Calculated properties

We ran r²SCAN+rVV10 on the reaction Si-N + HCl → Si-Cl + H-N of one molecule with one Si-N bond in amorphous Si4O5N2 network (one representative scissile bond of 1.73 Å making angles of 107° and 129° at N, first shells: 2 O and 2 N around the attacked Si, 3 Si around the leaving N) (remark: a learned potential made the glass; the attacked bond doesn't fully break) and found that its zero-point correction to the transition-state energy (relative to the free gas and the empty glass) is 0.04 eV and its zero-point correction to the reaction energy (from the free gas and the empty glass) is 0.17 eV.
We ran r²SCAN+rVV10 on the reaction Si-O + NH3 → Si-NH2 + H-O of one molecule with one Si-O bond in amorphous CaMgSi2O6 network (at one 1.6 Å bond picked as typical, with the attacked Si bonded to 4 O, and the leaving O to 1 Si, 1 Mg and 1 Ca at angles of 118° and 144° to the bond) (remark: a learned potential made the glass; other bonds change too; leaves out any barrier to the bond's final parting) and found that its zero-point correction to the transition-state energy (relative to the free gas and the empty glass) is 0.07 eV.